1. Na2TcCl6 (R-3): r2SCAN+rVV10 heat of formation -1.56 eV atom⁻¹
2. monoclinic LiBaVO4 (C2/m, no. 12): DFT-r2SCAN V/N 14.2 Å^3/atom
3. monoclinic Sr3NiScO6 (C2/c, no. 15): r2SCAN+U heat of formation -2.87 eV atom⁻¹
4. KTi2ICl4 (C2/m): r2SCAN+U ρ_calc 2.84 g cm⁻³, decomposition energy (negative if stable) 80 meV per atom